With r2SCAN meta-GGA, we obtain for Ba4Zn in I4/mmm a theoretical density of 3.89 g/cm^3, a crystal binding energy relative to isolated atoms of 2.01 eV atom⁻¹ and a density of states at the Fermi level of 0.97 per eV per atom.